Computed values

Q: What does DFT-HSE06 give for vanadium at the Pb position in ordered PbZr0.5Ti0.5O3 in R3m, rhombohedral (substitutional site 3a, coordination number 9 with O ligands, mean bond length at the site 2.77 Å)?
A: The shortest V–O bond length, q = +3 is 1.55 angstrom, the V off-site displacement, q = +3 is 1.10 angstrom, the shortest V–O bond length, q = +1 is 1.94 angstrom, the V off-site displacement, q = +1 is 0.87 angstrom, the shortest V–O bond length, q = 0 is 2.01 angstrom and the V off-site displacement, q = 0 is 0.75 angstrom.

Q: What does DD-RSH-CAM give for vanadium at the Ta position in LiNbO3-type lithium metatantalate (remark: this charge state isn't settled)?
A: The shortest V–O bond length, q = -4 is 2.09 angstrom and the V off-site displacement, q = -4 is 0.09 angstrom.